Calculated properties

Task: estimate the HSE06 on r²SCAN geometries result for the shifted antiphase boundary on (110) in CdTe (F-43m) (after sliding sideways from the ideal structure) (remark: not checked against measurements).
Answer: fault energy per unit area 266 mJ/m²

Q: What does r2SCAN give for the (0001) intrinsic stacking fault with ...ABABCBCB... stacking in BeO (#186) (remark: not checked against measurements)?
A: The fault energy per unit area is 36.5 mJ/m² and the unrelaxed fault energy is 37.3 mJ/m².

Task: estimate the HSE06 on r²SCAN geometries result for the anti-phase boundary on the (112) plane in InSb (#216) (rigidly shifted along the boundary plane from the ideal structure, averaged over two inequivalent boundaries) (remark: not checked against measurements; the cell has little or no gap; the two boundaries charge each other, so it depends on their spacing).
Answer: fault energy per unit area 340 mJ/m²

Q: What does HSE06 on r²SCAN geometries give for the inversion domain boundary of the type IDB* on (11-20) in GaAs (P63mc) (remark: not checked against measurements)?
A: The fault energy per unit area is 245 mJ/m².

Q: What does r2SCAN give for the (111) intrinsic stacking fault in CSi (#216) (normal strain of +3% across the plane (positive = tensile), σ⊥ held at the resulting value and its work included) (remark: not checked against measurements)?
A: The fault energy per unit area is -9.5 mJ/m².

Q: What does HSE06 on r²SCAN geometries give for the (0001) intrinsic stacking fault with ...ABABCBCB... stacking in AlN (#186) (biaxially compressed by 2% in the plane) (remark: not checked against measurements)?
A: The fault energy per unit area is 86.1 mJ/m².

Q: What does r2SCAN give for the I2 stacking fault on (0001) in a random wurtzite Al0.917B0.083N alloy (segregation-free) (remark: this method missed its lab check)?
A: The stacking fault energy is 199 mJ/m².

Task: estimate the LDA on r²SCAN geometries result for the inversion domain boundary of the type IDB* on (10-10) in InN (P63mc) (under 2% compressive biaxial strain in the plane) (remark: not checked against measurements).
Answer: fault energy per unit area 272 mJ/m²

Task: estimate the RPBE on r²SCAN geometries result for the superlattice intrinsic stacking fault (SISF) on (111) in Cu3Pd (#221) (R = 1/3[-1-12]) (remark: the same calculation in r2SCAN missed its lab check).
Answer: fault energy per unit area -20.7 mJ/m²

Q: What does PBEsol on r²SCAN geometries give for the superlattice intrinsic stacking fault (SISF) on (111) in AuCu3 (#221) (R = 1/3[-1-12]) (remark: the same calculation in r2SCAN missed its lab check)?
A: The fault energy per unit area is 69.0 mJ/m².

Task: estimate the r2SCAN result for the anti-phase boundary on the (110) plane in SZn (#216) (with in-plane displacement from the ideal configuration, normal strain ε⊥ = −3%, including work against constant σ⊥) (remark: not checked against measurements).
Answer: fault energy per unit area 2590 mJ/m²

Q: What does RPBE on r²SCAN geometries give for the (0001) I2 intrinsic stacking fault in Cd (#194) (remark: not checked against measurements)?
A: The fault energy per unit area is 24.2 mJ/m².

Task: estimate the HSE06 on r²SCAN geometries result for the intrinsic stacking fault on (111) in BAs (F-43m) (with 10×10²⁰ free holes per cm³) (remark: not checked against measurements).
Answer: fault energy per unit area 46.7 mJ/m²

Q: What does r2SCAN give for the (111) intrinsic stacking fault in SeZn (#216) (short supercell) (remark: this method missed its lab check on alloys)?
A: The fault energy per unit area is 18.5 mJ/m².

Task: estimate the r2SCAN result for the IDB*-type inversion domain boundary on the (11-20) plane of InP (#186) (remark: not checked against measurements).
Answer: fault energy per unit area 207 mJ/m²

Q: What does PBEsol on r²SCAN geometries give for the coherent twin boundary on (111) in C (Fd-3m) (under 2% tensile biaxial strain in the plane) (remark: not checked against measurements)?
A: The fault energy per unit area is 157 mJ/m².